First-principles data

Compound, Symmetry, System, Functional, Remark, Result, experimental value
Mg2Ga2SeS4, P-3m1, Si on Ga's site, r2SCAN+rVV10 with HSE06 band edges, further charges may be stable, N_unpaired (q = +1) 0.00; N_unpaired (q = 0) 1, -
(001) YbPd2Ge2 surface, I4/mmm, "terminated by half a plane of Yb, with Ge beneath", r2SCAN meta-GGA, -, E_surf 1.25 J m-2, -
α-alumina, R-3c, calcium–gallium complex (Ca_Al–Ga_Al), r2SCAN meta-GGA, -, minimum computed energy of the pair at 3.85 Å relative to the pair at its shortest separation (total charge -1) -0.01 eV, -
(001) Cu2InGaSe4 surface, I-42m, "terminated by half a plane of Cu, with 2 Se beneath", r2SCAN meta-GGA, -, outward displacement of the outermost Cu atoms relative to the slab centre -1.15 angstrom, -
hafnon (hafnium silicate), -, silicon–vacancy complex (Si_Hf–V_Hf), PBE0, the host may rearrange around Si_Hf–v_Hf(+3); the host may rearrange around v_Hf(+2), binding energy E_b for Si_Hf^+ + V_Hf^2+ -> (Si_Hf-V_Hf)^3+ (positive if bound) 1.72 eV, -
m-hafnium oxide, -, sulfur–nitrogen complex (S_O–N_i), HSE06 hybrid DFT, S_O–N_i(+1) can rearrange into a lower defect; S_O–N_i can rearrange into a lower defect; N_i can rearrange into a lower defect; a level of S_O–N_i may be missing, binding energy E_b for S_O^0 + N_i^+ -> (S_O-N_i)^+ (positive if bound) 1.17 eV, -
(Ga0.75B0.25)2Se3, Cc, random solid solution, HSE06 hybrid DFT, -, calculated energy gap 2.16 eV, -
(110) W3P surface, I-42m, "W-terminated, with 2 W beneath", r2SCAN meta-GGA, -, mean tensile surface stress (τ_11 + τ_22)/2 0.9 N/m, -
(0001) alpha-aluminum fluoride surface, R-3c, "terminated by half a plane of F, with Al beneath, from the bulk band edges", HSE06 hybrid DFT, -, ionisation energy 14.36 eV, -
hexagonal gallium nitride, -, germanium–manganese complex (Ge_Ga–Mn_Ga), HSE06 hybrid DFT, -, total magnetic moment in charge state +2 3 μB; total magnetic moment in charge state +1 4 μB; total magnetic moment in charge state 0 5 μB, -
MgGa2SiN4, I-42m, nitrogen-site carbon, DD-RSH-CAM, -, acceptor ionization energy (-/0) 2.50 eV; (-/0) acceptor level below the conduction band 2.32 eV, -
silicon-I, -, nitrogen–hydrogen complex (N_Si–H_i), HSE06 hybrid DFT, -, binding energy E_b for N_Si^- + H_i^+ -> (N_Si-H_i)^0 (positive if bound) 2.42 eV, -
(Ga0.625Sc0.375)2O3, C2/m, random solid solution, r2SCAN meta-GGA, -, volume per atom 11.1 Å³ per atom, -
InGaZnO4 (IGZO), P2/m, "gallium–hydrogen complex (Ga_Zn–H_i), long-range-ordered alloy", r2SCAN meta-GGA, -, binding energy E_b for Ga_Zn^+ + H_i^+ -> (Ga_Zn-H_i)^2+ (positive if bound) -0.53 eV, -
pyrite-type CdS2, Pa-3, "sulfur-site nitrogen, in the growth limit that most favours this defect", r2SCAN with HSE06 band edges, further charges may be stable, defect formation energy E^f for a mid-gap Fermi level 3.09 eV, -
4H-silicon carbide, P63mc, germanium–oxygen complex (Ge_Si–O_C), HSE06 hybrid DFT, -, (+/2+) double donor level above the valence band 1.85 eV; (+/2+) double donor level below the conduction band 1.29 eV; (0/+) donor level above the valence band 2.19 eV; donor ionization energy (0/+) 0.95 eV, -
Pb2ZrTiO6 (PZT 50/50), Cm, "(010)-oriented surface, terminated by half a plane of O, with Pb2ZrTiO2 beneath, from the bulk band edges", r2SCAN meta-GGA, -, ionisation energy 6.36 eV, -
M-type GdTaO4, C2/c, "Gd and Ta on each other's sites, charge: 0", r2SCAN meta-GGA, -, ΔE for site exchange of a nearby atom pair 2.78 eV, -
AlSnSbO6, P-31c, missing antimony atom, DD-RSH-CAM, -, acceptor ionization energy (-/0) 3.34 eV; (-/0) acceptor level below the conduction band 1.64 eV; (2-/-) double acceptor level above the valence band 3.85 eV; (2-/-) double acceptor level below the conduction band 1.12 eV; (5-/2-) transition level above the valence band 4.41 eV; (5-/2-) transition level below the conduction band 0.57 eV, -
(10-11) CuIn surface, P6/mmm, "terminated by half a plane of Cu, with In beneath", r2SCAN meta-GGA, -, outward displacement of the outermost Cu atoms relative to the slab centre -0.43 angstrom, -
BiPS4 (bismuth thiophosphate), Ibca, "bismuth-site zirconium, on the 8e position, fractional coordinates 0, 0.25, 0.11", r2SCAN+rVV10 with HSE06 band edges, further charges may be stable, N_unpaired (q = +1) 0.00; N_unpaired (q = 0) 1, -
(010) C6H8Cl2O4Pb2 surface, P21/c, "Cl-terminated, with Pb beneath, from the bulk band edges", r2SCAN+rVV10, -, conduction band minimum below the vacuum level 3.24 eV, -
BeGeN2, I-42d, germanium antisite on the nitrogen site, r2SCAN with HSE06 band edges, -, acceptor ionization energy (-/0) 2.99 eV; (-/0) acceptor level below the conduction band 1.47 eV, -
SrSi(AsO4)2, C2/m, "(11-2) surface, ending in O over O, from the bulk band edges", r2SCAN meta-GGA, -, conduction band minimum below the vacuum level 3.89 eV, -
(110) GaP2O6F surface, C2/c, "O-terminated, with PO beneath, from the bulk band edges", r2SCAN meta-GGA, -, ionisation energy 10.56 eV, -
CdTe (cadmium telluride), P6422, "(10-12)-oriented surface, CdTe-terminated, with CdTe and CdTe beneath, from the bulk band edges", r2SCAN+rVV10, -, ionisation energy 5.51 eV, CdTe (F-43m): ionisation energy 5.7 eV
LaGa2, P6/mmm, "Ga–La antisite pair, charge: 0", r2SCAN meta-GGA, "ends as another defect, in which an exchanged atom lies far from the site that it was given", ΔE for site exchange of a nearby atom pair 4.51 eV, -
Ca2SiS4, Pnma, "Si on S's site, site 8d at 0.17 0.54 0.27, in the growth that favours it most", r2SCAN with HSE06 band edges, further charges may be stable, "E_f(q = +4, E_F = E_VBM) -1.32 eV; E_f(q = +3, E_F = E_VBM) -0.22 eV; E_f(q = +2, E_F = E_VBM) 0.43 eV; E_f(q = +1, E_F = E_VBM) 1.79 eV; E_f(q = 0, E_F = E_VBM) 3.62 eV; E_f(q = -1, E_F = E_VBM) 6.56 eV", -
(10-10) AlGeO3 surface, P-31m, "AlO2-terminated, with Ge2O2 beneath", r2SCAN meta-GGA, -, calculated electronic band gap of the surface 3.89 eV, -
Rb (rubidium), Im-3m, "(100)-oriented surface, Rb-terminated, with Rb beneath", r2SCAN meta-GGA, -, E_surf 0.10 J m-2, -
SrCu2O2, I41/amd, "Cu–Sr antisite pair, charge: 0", r2SCAN meta-GGA, "ends as another defect, in which an exchanged atom lies far from the site that it was given", ΔE for site exchange of a nearby atom pair 2.07 eV, -
(010) Ga3AlN4 surface, Pm, "GaAlN2-terminated, with Ga2N2 beneath and, on the other side, Ga2N2-terminated, with GaAlN2 beneath", r2SCAN meta-GGA, -, averaged surface energy E_surf 2.09 J m-2; surface LUMO depth below the bulk conduction band minimum 0.22 eV; tensile surface stress averaged over both faces and all in-plane directions -0.9 N/m, -